SevenNet-l3i5 (machine-learned potential) predicts that ordered In0.2Al0.8P [R3m, no. 160] has a formation energy of -0.54 eV per atom.